Computed values

Q: What does r2SCAN on HSE06 geometries give for substitutional Os on the Ga site in wurtzite GaN (charge 0, spin 1/2, about Cs symmetry, nucleus: Ga with 4 N at 1.95 to 1.96 Å, 3.19 Å from the atom with the most spin, mean of 2 alike) (remark: the isotropic part lacks core polarization; in a test radical the isotropic part was over 25% off the all-electron value)?
A: The isotropic ⁶⁹Ga hyperfine coupling a is 8.26 MHz and the axial ⁶⁹Ga hyperfine coupling b (A∥ = a + 2b) is -0.40 MHz.